r2SCAN+rVV10 gives β-Si$_3$N$_4$(10-10) with 4.5 NH$_2$ and 4.5 NH per nm², after replacing 0.8 NH$_2$ per nm² by Br (1.32 nm^2 surface supercell) (remark: from a provisional projection) an ICOHP_avg,before of retained Si–N back bonds for surface Si that ends up bonded to 1 added Br of -8.15 eV and a bond-averaged ICOHP for intact back bonds from surface Si with 1 added Br to neighboring N, after modification of -8.33 eV.